Calculated properties

We ran RPBE on a Ti interstitial (Ti_{i}) in TiSi2 (titanium disilicide) in Cmcm, orthorhombic (remark: the same calculation in r2SCAN missed its lab check on diffusion in compounds; a lower path may exist) and found that its migration barrier along the b axis relative to the lowest metastable state on the path is 0.67 eV.

We ran r2SCAN meta-GGA on an H atom (neighbours Ga at 1.58 Å (which has 4 O); nearest O at 2.54 and 2.54 Å) at an O vacancy holding two H (charge 0; as two H on metals; the missing O was bonded to 2 In and 1 Ga; nearest metals Ga at 1.9 Å, Ga at 2.7 Å, In at 2.9 Å, Ga at 3.2 Å and In at 3.3 Å) in non-crystalline In-Ga oxide of metal composition In:Ga = 1:2 (remark: such values missed their lab check, which had only other elements; a learned potential made the glass) and found that its electric quadrupole coupling constant C_Q of the ²H nucleus is 0.079 MHz and its asymmetry parameter η of the electric field gradient tensor is 0.02.

We ran rev-vdW-DF2 on the band of the symmetric Si-C stretch of CH3 bonded to Si (mixed with the symmetric Si-O stretch of O bonded to two Si; the higher in wavenumber of 2 such; one mode per cell) at the reacting site after the step O-H* + SiMe3(NMe2) → O-SiMe3* + HNMe2 on Si0.5Ge0.5(100), with OH on each dimer's Si and H on its Ge, on alternate sides of the row (1.2 nm² cell) (remark: one random arrangement of the alloy; the product may have lower forms) and found that its mean bond length ⟨r⟩ of the stretching bonds is 1.876 angstrom.

We ran HSE06 hybrid DFT on silicon atom replacing selenium in a free-standing 1T-ZrSe2 monolayer (remark: a carrier spreads over the cell; such sites, shapes and spins missed their lab check) and found that its N_↑ − N_↓ (q = +1) is 1 Bohr magnetons, its minimum Si–Se distance for defect charge +1 is 2.40 angstrom and its Bader charge on Si (q = +1) is 0.21 e.

We ran ωB97M-V//r2SCAN+rVV10 on SiH3(NMe2) adsorbed on Ge(111), with one H on each top Ge atom (intact molecule, surface coverage 0.80 nm^-2) (remark: not checked against measurements) and found that its binding energy to the surface (negative if bound) is -0.34 eV.

When OH(ads) on Rh(111) with an initial acetylacetonate coverage of 1.3 per nm² (1.57 nm² cell, acac: acetylacetonate) is calculated with optB88-vdW//rev-vdW-DF2 (remark: the same calculation in rev-vdW-DF2 missed its lab check on clean surfaces), the formation energy w.r.t. H2O(g) + H2(g) is -0.19 eV.

We ran LAK on r2SCAN geometries on a Zn atom (with a share of the trapped electrons; neighbours O at 1.97, 2.00 and 2.07 Å; nearest metal Zn at 2.51 Å; 1.81 Å from the defect) at an O vacancy (charge 0; the missing O was bonded to 4 Zn; nearest metals Zn at 1.6 Å, Zn at 1.8 Å, Zn at 1.8 Å, Zn at 2.2 Å and Zn at 2.7 Å) in non-crystalline In-Zn oxide of metal composition In:Zn = 1:5 (remark: such values missed their lab check; a learned potential made the glass; it may ionize in a larger cell) and found that its ⁶⁷Zn NQCC (C_Q) is 9.9 MHz and its asymmetry parameter η of the electric field gradient tensor is 0.66.

When SnS2 under HfSSe (S-Hf-Se from the bottom), AbC BaC-stacked bilayer (stacking listed bottom to top, anions in uppercase, layers strained to a common in-plane lattice constant) is calculated with optB86b-vdW (remark: not checked against measurements; sensitive to the choice of valence shells), the total energy relative to the AbC AcB stacking is -12.42 meV per unit cell and the vertical separation between the closest atomic planes of neighboring layers is 2.967 angstrom.